1. low-density a-InGaZnO4 (ρ = 5.53 g/cm³), O atom (bonded to 1 Ga and 2 Zn; 3.62 Å from the defect) at an O vacancy holding two H (charge +2; as one H on metal and a hydroxyl; the missing O was bonded to 2 In and 2 Zn; nearest metals In at 1.9 Å, In at 2.1 Å, Zn at 2.4 Å, Zn at 3.1 Å and Ga at 3.6 Å): LAK on r²SCAN geometries (remark: such values missed their lab check; a learned potential made the glass; the sign means little, as η is near 1) electric quadrupole coupling constant C_Q of the O-17 nucleus -3.64 MHz